Computed values

When GeIn2STe2 (space group No. 156) is calculated with LDA, the min. optical phonon freq. at Γ (imag. as negative) is 60.89 cm^-1.

When InAl2P2As (space group P3m1) is calculated with r²SCAN, the min. optical phonon freq. at Γ (imag. as negative) is 60.46 cm^-1, the average lattice thermal conductivity at 300 K is 26.02 W m-1 K-1, the κ_L (⊥ c, 300 K) is 31.14 W m-1 K-1, the lattice thermal conductivity parallel to c (300 K) is 15.77 W m-1 K-1 and the Tr(κ_L)/3 at 300 K with zero isotopic mass variance is 26.05 W m-1 K-1.

We ran GGA-PBEsol on hexagonal BMg3N3 and found that its min. optical phonon freq. at Γ (imag. as negative) is 48.26 cm^-1, its mean clamped-ion dielectric constant is 4.226 and its long-wavelength index of refraction (isotropic average) is 2.056.

When In3Ga2As4Sb (space group R3m) (+2% biaxial strain in the (0001) plane) is calculated with GGA-PBEsol, the min. optical phonon freq. at Γ (imag. as negative) is 28.36 cm^-1.

When BaHfBi2 (space group R-3m) is calculated with r²SCAN, the min. optical phonon freq. at Γ (imag. as negative) is 70.97 cm^-1.

We ran LDA on H2NNa (space group No. 113) (under biaxial strain of -1% in the (001) plane) and found that its min. optical phonon freq. at Γ (imag. as negative) is 160.4 cm^-1.

We ran GGA-PBEsol on LiNbO2 (space group P63/mmc) and found that its min. optical phonon freq. at Γ (imag. as negative) is 70.66 cm^-1, its average lattice thermal conductivity at 300 K is 21.84 W m-1 K-1, its κ_L (⊥ c, 300 K) is 30.15 W m-1 K-1, its lattice thermal conductivity parallel to c (300 K) is 5.229 W m-1 K-1 and its Tr(κ_L)/3 at 300 K with zero isotopic mass variance is 22.22 W m-1 K-1.

We ran GFN1-xTB (tight binding) on Ag4Br5Na (space group No. 139) (under biaxial strain of -0.8% in the (001) plane) and found that its min. optical phonon freq. at Γ (imag. as negative) is 17.24 cm^-1.

When AgF2Na (space group No. 11) is calculated with GGA-PBEsol, the min. optical phonon freq. at Γ (imag. as negative) is 56.32 cm^-1.

When F6NO2P (space group No. 12) (at 2 GPa) is calculated with rVV10, the min. optical phonon freq. at Γ (imag. as negative) is 46.89 cm^-1.

When LiNbO3-type MgO3Si (at 6 GPa) is calculated with GGA-PBEsol, the min. optical phonon freq. at Γ (imag. as negative) is 274.6 cm^-1, the average lattice thermal conductivity at 300 K is 23.93 W m-1 K-1, the κ_L (⊥ c, 300 K) is 24.29 W m-1 K-1, the lattice thermal conductivity parallel to c (300 K) is 23.21 W m-1 K-1 and the Tr(κ_L)/3 at 300 K with zero isotopic mass variance is 24.37 W m-1 K-1. In experiments on MgO3Si (enstatite, Pbca) at ambient pressure, the thermal conductivity is 4.34 W/(m K) (293 K).

When CdHg2STe2 (space group No. 8) is calculated with Stillinger-Weber (force field), the min. optical phonon freq. at Γ (imag. as negative) is 53.70 cm^-1.

When FeAgNi (space group I4mm) (on the lattice of FeRhNi) is calculated with GGA-PBEsol, the min. optical phonon freq. at Γ (imag. as negative) is 154.4 cm^-1.

We ran GGA-PBEsol on Zr2Ag3 (space group P4/nmm) (-2% biaxial strain in the (100) plane) and found that its min. optical phonon freq. at Γ (imag. as negative) is 54.61 cm^-1.

When alpha-F2Kr is calculated with r2SCAN+D3(BJ), the min. optical phonon freq. at Γ (imag. as negative) is 133.8 cm^-1.

We ran r²SCAN on BiO6Ra2Y (space group No. 12) and found that its min. optical phonon freq. at Γ (imag. as negative) is 63.03 cm^-1, its mean clamped-ion dielectric constant is 4.423 and its long-wavelength index of refraction (isotropic average) is 2.103.

We ran GGA-PBEsol on GeLaNi (space group No. 187) and found that its min. optical phonon freq. at Γ (imag. as negative) is 97.03 cm^-1, its e-ph resistivity at 300 K (I ∥ ab) is 48.04 μΩ-cm, its 300 K lattice-scattering resistivity along c is 186.3 μΩ-cm, its λ_ep is 0.926 and its electronic mean free path ℓ at 300 K is 2.663 nm.

When GdGe2MgPt (space group No. 119) is calculated with r²SCAN, the min. optical phonon freq. at Γ (imag. as negative) is 73.16 cm^-1.

When BBeGa (space group No. 216) is calculated with HISS, the min. optical phonon freq. at Γ (imag. as negative) is 420.1 cm^-1.

We ran r²SCAN on GaTiZr4 (space group No. 123) and found that its min. optical phonon freq. at Γ (imag. as negative) is 69.16 cm^-1.

We ran GGA-PBEsol on Cl4InNa (space group No. 82) (remark: doubtful: two programs disagree under PBEsol) and found that its min. optical phonon freq. at Γ (imag. as negative) is 40.41 cm^-1.

When alpha-Ti (space group No. 194) is calculated with MACE-MPA-0 (machine-learned potential), the min. optical phonon freq. at Γ (imag. as negative) is 111.3 cm^-1.

We ran LDA on Cu2GeTe3 (space group No. 44) (uniaxial strain ε = -2.25% along [001]) and found that its min. optical phonon freq. at Γ (imag. as negative) is 47.96 cm^-1.

When AlC4Mo6Ru (space group No. 187) is calculated with GGA-PBEsol, the min. optical phonon freq. at Γ (imag. as negative) is 51.25 cm^-1.